Calculated properties

## thermal ALD cycle Pt(CH2CHCH2)2 / purge / N2H4 / purge for Pt on Pt(111), doses: 10 Pa for 2 s then 100 Pa for 10 s, with 5 s purges
a mean-field microkinetic model on optB88-vdW//rev-vdW-DF2 (worse than guessing on published processes) results
remark: this model missed its lab check; the precursor already loosens a ligand as it lands; the model has no sink for the precursor's carbon, so any that stays limits growth; unlimited, CVD-like growth from an endless supply of gas, with solid C favoured
net Pt deposition per ALD cycle at 100 °C: 68 atoms/nm²
net Pt deposition per ALD cycle at 200 °C: 13000 atoms/nm²
net Pt deposition per ALD cycle at 300 °C: 14 atoms/nm²
net Pt deposition per ALD cycle at 400 °C: 78 atoms/nm²